Calculated properties

Q: What does r2SCAN give for CaLa3Ti4O12 (space group Pm)?
A: The cell length a is 5.520 Å, the lattice parameter b is 7.845 Å and the c is 5.555 Å.

Task: estimate the r2SCAN result for Ag incorporated on the Pd sublattice in NiPdSr6 (space group P-31c) (1/4 substitution).
Answer: cell length a 7.417 Å, c 14.36 Å, avg. dopant–NN distance (6 neighbors) 3.169 Å and relative variation of the volume per atom 1.100 %

Measurements on RuU2C2 (I4/mmm) find c = 12.57 Å (filled MoSi2 type).
Task: estimate the PBEsol result for RuU2C2 (space group I4/mmm).
Answer: cell length a 3.397 Å, c 12.31 Å, crystal density 14.05 g/cm^3, average nearest-neighbor distance ⟨dNN⟩ 2.181 Å and shortest nearest-neighbor distance 2.128 Å

Task: estimate the HSE06 result for KLaSSe (space group R3m).
Answer: cell length a 4.354 Å, c 22.51 Å, crystal density 3.897 g/cm^3, average nearest-neighbor distance ⟨dNN⟩ 3.042 Å and shortest nearest-neighbor distance 2.916 Å

As measured, Au2YbSi2 (I4/mmm) has a = 4.287, c = 10.05 Å (ThCr2Si2 type, X-ray powder diffraction).
Q: What does r2SCAN give for Au2YbSi2 (space group I4/mmm)?
A: The cell length a is 4.286 Å, the c is 10.06 Å, the crystal density is 11.20 g/cm^3, the average nearest-neighbor distance ⟨dNN⟩ is 2.579 Å and the shortest nearest-neighbor distance is 2.284 Å.

Q: What does r2SCAN give for C incorporated on the N sublattice in inverse perovskite InSc3N (1/8 substitution)?
A: The cell length a is 4.465 Å, the avg. dopant–NN distance (6 neighbors) is 2.243 Å and the relative variation of the volume per atom is 0.726 %.

Q: What does r2SCAN give for Ge incorporated on the Al sublattice (next to 6 Al, 2 Cu, 1 Mo and 3 W) in ordered W1.5Mo0.5CuAl5 (space group P4/mmm) (1/20 substitution)?
A: The cell length a is 5.320 Å, the c is 8.184 Å, the avg. dopant–NN distance (12 neighbors) is 2.761 Å and the relative variation of the volume per atom is -0.019 %.

Task: estimate the r2SCAN result for Ge incorporated on the Bi sublattice in BiTl2ScS4 (space group P2/m) (1/4 substitution).
Answer: cell length a 6.835 Å, lattice parameter b 3.892 Å, c 7.767 Å, avg. dopant–NN distance (6 neighbors) 2.581 Å and relative variation of the volume per atom -2.465 %

Task: estimate the r2SCAN result for Ga incorporated on the Zn sublattice (10-fold site) in Zn12Lu (space group C2/m) (1/24 substitution).
Answer: cell length a 10.09 Å, lattice parameter b 8.704 Å, c 5.148 Å, avg. dopant–NN distance (10 neighbors) 2.638 Å and relative variation of the volume per atom 0.727 %

Q: What does PBEsol give for Ti incorporated on the Sb sublattice in Cs2SbSnH (space group P-1) (1/6 substitution)?
A: The cell length a is 4.635 Å, the lattice parameter b is 7.303 Å, the c is 11.41 Å, the avg. dopant–NN distance (2 neighbors) is 2.759 Å and the relative variation of the volume per atom is 1.338 %.

Q: What does r2SCAN give for Pt incorporated on the Nb sublattice in CrB-type niobium monoboride (1/14 substitution)?
A: The cell length a is 3.290 Å, the lattice parameter b is 8.797 Å, the c is 3.142 Å, the avg. dopant–NN distance (7 neighbors) is 2.466 Å and the relative variation of the volume per atom is -0.428 %.

Task: estimate the r2SCAN result for Mo incorporated on the Nb sublattice in wolframite-type scandium niobate (1/4 substitution).
Answer: cell length a 4.818 Å, lattice parameter b 5.669 Å, c 5.097 Å, avg. dopant–NN distance (6 neighbors) 1.985 Å and relative variation of the volume per atom -0.339 %

Q: What does r2SCAN give for Cd substituting for Ga (site 2 of 4) in Sr3Ga8 (space group C2/m) (1 in 24)?
A: The cell length a is 6.303 Å, the lattice parameter b is 26.03 Å, the c is 4.389 Å, the avg. dopant–NN distance (3 neighbors) is 2.633 Å and the relative variation of the volume per atom is 0.797 %.

Q: What does r2SCAN give for Sr3Na3P2Sb (space group P31m)?
A: The cell length a is 7.838 Å and the c is 4.624 Å.

Task: estimate the r2SCAN result for Pb6S5Se (space group Pmmm).
Answer: cell length a 4.244 Å, lattice parameter b 6.026 Å and c 12.74 Å

Q: What does r2SCAN give for Sb incorporated on the Te sublattice (site 6 of 6) in Zn2Cd5STe6 (space group P1) (1/12 substitution)?
A: The cell length a is 4.436 Å, the lattice parameter b is 7.705 Å, the c is 13.58 Å, the avg. dopant–NN distance (4 neighbors) is 2.690 Å and the relative variation of the volume per atom is -0.237 %.